Simulation summary

Crystal, Space group, Case, experimental value, Method, Remark, Result
CuO, P4₂/mmc, +3% biaxial strain in the (100) plane, -, TPSS, -, "near-Fermi-level density of states (DOS, window half-width ≈ 0.2 eV) 0.555 states/eV per atom; ⟨vF⟩ 3.002 10⁵ m/s"
HgIr₄Zr, F4̄3m, -, -, PET-OMat-S (machine-learned potential), -, E_form -0.2 eV atom⁻¹
TaVN2, P-6m2, +2.4% biaxial strain in the (10-10) plane, -, DFT-PBE, -, c 5.678 Å; volumetric mass density 10.53 g/cm^3; avg. NN distance rNN 2.143 Å; min. Ta–1NN distance 2.219 Å; distance from Ta to its farthest first-shell neighbor 2.249 Å; strain perpendicular to the (101̄0) plane -1.144 %
Cd3Br4Cl2, P-1, "-3.6% biaxial strain in the (100) plane, other dimensions held", -, PBE0@PBE, -, computed energy band gap 4.9 eV
Hf2ZrTiO8, P-42m, -2.4% biaxial strain in the (001) plane, -, DFT (r2SCAN), -, computed energy band gap 3.8 eV
GaIn₂LuO₆, R3, -, -, DFT-PBE, doubtful, volumetric mass density 7.543 g/cm^3; c 14.53 Å; average distance from the Lu site to its 6 nearest neighbors 2.252 Å
γ-Ca₃P₂O₈, -, -, -, DFT-PBEsol, -, computed Eg^dir 5.562 eV
ZrTiGe, Cmcm, -, -, vdW-DF-cx, -, "near-Fermi-level density of states (DOS, window half-width ≈ 0.4 eV) 1.157 states/eV per atom"
ordered Hf₀.₇₅Zr₀.₂₅O₂, P4̄m2, "+1.6% biaxial strain in the (100) plane, other dimensions held", -, BLYP, -, harmonic average of the effective mass of holes over crystal directions 1.264 m_e
ZrSiO₄, Cmmm, -, -, LDA+U, -, computed Eg^dir 1.356 eV
cubic CdSe, F4̄3m, -, "zone-centre TO phonon = 169 cm⁻¹ (zincblende, 300 K)", MACE-MPA-0 (machine-learned potential), without LO-TO splitting, highest optical phonon frequency at Γ 146 cm-1
Al₃PAsSb, P3m1, +2.25% shear strain between [0001] and [11-20], -, GW (G₀W₀@PBE), -, computed Eg^dir 1.303 eV
beta-ZrNI, -, "-1.5% biaxial strain in the (0001) plane, other dimensions held", -, DFT (LDA), -, computed energy band gap 0.5 eV
InGa3P4, R3m, -, -, GW (G₀W₀@PBE), -, computed Eg^dir 1.679 eV
Bi₂Th, P4/nmm, -, a = 4.492 Å (C38), DFT (r2SCAN), -, lattice parameter a 4.542 Å; c 9.374 Å; volumetric mass density 11.16 g/cm^3; avg. NN distance rNN 3.278 Å
ordered In₀.₅Al₀.₅Sb, P4̄m2, -, -, SevenNet-l3i5 (machine-learned potential), -, E_form -0.1 eV atom⁻¹